Computed values

With harmonic transition-state theory on optB88-vdW//rev-vdW-DF2, we obtain for the reaction Si3H8* + Cl* → SiH3SiH2SiH2* + HCl* on Si-terminated CoSi2(111) (remark: the same calculation in rev-vdW-DF2 missed its lab check on barriers; a pose with a barely broken bond is lower; a lower path, on which other bonds change too, may exist; DFT didn't follow the whole path) a log10 of the backward rate constant in s⁻¹ (300 °C, per site at unit coverages) of 4.0.
Calculations on MnP-type PtGe (Pnma) (r2SCAN structure, axes b < a < c) with DFT-HSE06 yield a ballistic conductance per area (across the (001) plane) of 0.376 ×10¹⁵ S/m², a ballistic conductance per area (across the (100) plane) of 0.396 ×10¹⁵ S/m², a ballistic conductance per area (across the (010) plane) of 0.435 ×10¹⁵ S/m², a ballistic conductance per area (across the (110) plane) of 0.438 ×10¹⁵ S/m², a ballistic conductance per area (across the (101) plane) of 0.409 ×10¹⁵ S/m² and a ballistic conductance per area (across the (011) plane) of 0.429 ×10¹⁵ S/m².
With rev-vdW-DF2, we obtain for the band of the O-H stretch of hydrogen-bonded OH2 bonded to Hf (3 modes per cell) on hydroxyl-terminated monoclinic HfO2(-111) with 2.3 terminal and 2.3 bridged OH per nm² plus 2.3 coadsorbed H2O per nm² (simulation cell of 1.3 nm²) (remark: such values missed their lab check in r2SCAN+rVV10) a harmonic wavenumber (intensity-weighted mean) of 2756 cm-1.
With r2SCAN-D4//ωB97X-D3(BJ), we obtain for the gas-phase ion-pair formation e⁻ + GaHMeCl → GaHCl⁺ + CH3⁻ + e⁻ (remark: not checked against measurements) a thermochemical threshold energy at 0 K of 10.75 eV.
Calculations on wurtzite AlN with Si on an Al site and C on an N site, paired, at the 180° domain wall on (21-30) (IDB*-type boundary kinked every 2½ cells, advancing by displacement of its kinks, defect in the 0 charge state occupying (0.333, 0.667, 0) and (-0.333, 0.333, 0) of the non-polar parent structure's cell, 82 Å² of wall per defect) with PBEsol on r2SCAN+rVV10 geometries (remark: not checked against measurements) yield a highest overall climb for the wall to pass the defect (easier direction) of 1.360 eV, a highest overall climb for the wall to pass the defect (harder direction) of 1.430 eV and a barrier for the same area of wall without the defect of 0.940 eV.
With r2SCAN+rVV10 on rescaled PBEsol geometries, we obtain for the solute Cd on the (111) surface of Ni (Fm-3m) (unreconstructed, with the A step (close-packed, with a square microfacet), on the vicinal (557) surface with terraces 12.0 Å wide, one Cd per 7.3 Å of step, with Cd in place of a step-edge Ni atom) a magnetic moment of Cd of 0.0 μB.
Calculations on the gas-phase reaction Al(CH3CH(CH2)CH3)F2 → Al(CH3)F2 + CH3CHCH2 with CCSD(T)//PBE0-D3(BJ) (remark: the same calculation in ωB97M-V missed its lab check) yield a reaction enthalpy at 298 K of 76.2 kJ/mol.
With RPBE, we obtain for a single ruthenium adatom at a close-packed step of Ir(100) (remark: the same calculation in r2SCAN+rVV10 missed its lab check on barriers; functionals disagree on its spin) a hopping barrier on the upper terrace of 1.010 eV, a hopping barrier along the step's foot of 0.949 eV, a barrier for descending the step by a hop, from its upper edge of 1.311 eV, a Ehrlich-Schwoebel barrier by a hop (descent saddle less terrace saddle) of 0.337 eV, a barrier for descending the step by exchange, from its upper edge of 1.153 eV and a Ehrlich-Schwoebel barrier by exchange (descent saddle less terrace saddle) of 0.178 eV.
With LAK on r2SCAN geometries, we obtain for an O atom (neighbours In at 2.10 Å (which has 5 O), In at 2.14 Å (6 O), In at 2.15 Å (6 O); 2.76 Å from the defect) at an O vacancy holding one H (charge +1; as H on metal; the missing O was bonded to 2 In and 1 Ga; nearest metals Ga at 1.9 Å, In at 2.0 Å, In at 2.4 Å, Ga at 3.3 Å and Zn at 3.4 Å) in amorphous InGaZnO4 (cooled at 3 K/ps) (remark: such values missed their lab check; a learned potential made the glass) a quadrupole coupling C_Q of ¹⁷O of 3.40 MHz and a field-gradient asymmetry η of 0.53.
Calculations on oxygen vacancy (V_O) in a-In2O3 (8-site average, local environment of the O site: 3 In) with DFT-HSE06 (remark: a learned potential made the glass; probably too shallow; leaves out levels buried in the valence band; some of its traps are shallow in r2SCAN, and may ionise in a larger cell) yield a filled Kohn-Sham defect level relative to the conduction band minimum (charge 0) of -0.74 eV.
Calculations on tetragonal Re-Al compound Re2Al (I4/mmm, No. 139) (0.2 at% Al above stoichiometry) with r2SCAN + dilute-defect thermodynamics (remark: this method missed its lab check on diffusion in compounds; a lower path may exist) yield an effective activation energy at 300 °C of diffusion by the Al antisite-vacancy pair, formation plus migration (along c) of 5.65 eV, an effective activation energy at 300 °C of diffusion by the divacancy, formation plus migration (along c) of 10.46 eV, an effective activation energy at 300 °C of diffusion by the Al interstitial, formation plus migration (along c) of 7.87 eV and an effective activation energy at 300 °C of diffusion by the Re interstitial, formation plus migration (along c) of 9.59 eV.
Calculations on a regular Si-Si bond near the interface of Si4O5N2 on Si(001) (0.1 Å into the amorphous Si4O5N2 from interface 2, total charge +1, reaction: Si-H-Si → Si-Si + H on a nearby anion) with DFT-HSE06 (remark: one path at one site in one model; an end point may not be fully relaxed; more than one step, with one saddle converged; the products have a lower arrangement; not checked against measurements) yield a reverse barrier of 1.00 eV.
With PBEsol on r2SCAN+rVV10 geometries, we obtain for rutile-type TiO2 with 1 substitutional Y on the Ti sublattice and 1 interstitial Li per 8-formula-unit cell (energetically most favorable arrangement found, stress-free (P1), referred to the ideal rutile cell with a ≤ b) (remark: not checked against measurements) a mean Born effective charge of O along a of -2.53 e, a mean Born effective charge of O along b of -2.70 e, a mean Born effective charge of O along c of -3.30 e, a mean Born effective charge of Li along a of 1.00 e, a mean Born effective charge of Li along b of 1.23 e and a mean Born effective charge of Li along c of 0.85 e.
Calculations on SiI2N(CH3)2 on the Si-terminated (021) facet of TiSi2 in the C49 structure (axis convention a < c < b) with rev-vdW-DF2 (remark: some starts fell apart, so it may be short-lived) yield a shortest bond from adsorbate N to surface Si of 2.00 Å, a shortest bond from adsorbate Si to surface Ti of 2.46 Å, a shortest bond from adsorbate Si to surface Si of 2.72 Å, a shortest bond from adsorbate I to surface Si of 2.69 Å, a shortest bond from adsorbate I to surface Ti of 2.95 Å and a longest C-N bond length within the adsorbate of 1.49 Å.
Calculations on the formation of BH2* and hfac* from BH2OC(CF3)(CHC(CF3)(O))* on the (211) facet of Rh (hfac: hexafluoroacetylacetonate) with RPBE//rev-vdW-DF2 yield an activation barrier from the adsorbed reactant of 0.93 eV and an energy of the transition state relative to the gas-phase reactant of 0.34 eV.
Calculations on fluorine substituting for oxygen in amorphous indium zinc oxide with In:Zn = 1:2 (O site originally coordinated by two Zn at 1.95 and 2.03 Å and two In at 2.12 and 2.51 Å) with HISS (remark: a learned potential made the glass; not checked against measurements; one site in one model) yield a reaction energy of filling the O vacancy (negative if favourable) (from ½F2, charge 0 when empty and +1 when filled, Fermi level at the conduction band minimum) of -4.58 eV and a reaction energy of filling the O vacancy (negative if favourable) (from ½F2, charge +2 when empty and +1 when filled, Fermi level at the conduction band minimum) of -4.93 eV.